Simulation summary

According to optB88-vdW, Mo2BC (Cmcm) has an average volume per atom of 10.5 Å3/atom.